* La4CoNi3O10 (space group P-1): DFT (PBEsol) N(E) within ~0.4 eV of E_F 0.379 states/eV per atom, degree of spin polarisation around E_F -61.34 %, maximum spin magnetic moment on a single atom 1.107 μ_B